## Y5Te(110) surface (P4/mmm), 10.7 Å thin film
r2SCAN+D3(BJ) results
calculated band gap: 0.00 eV